Computed values

formula, system, method, remark, ¹⁷O quadrupole coupling constant (C_Q) [MHz]
amorphous InGaZnO₄, "O atom (bonded to 3 In; 3.29 Å from the defect) at an O vacancy (charge 0; the missing O was bonded to 1 In and 3 Ga; nearest metals Ga at 1.8 Å, Ga at 2.3 Å, Ga at 2.3 Å, In at 2.4 Å and Ga at 3.6 Å)", HSE06 on r²SCAN geometries, such values missed their lab check; a learned potential made the glass; it may ionize in a larger cell, 4.48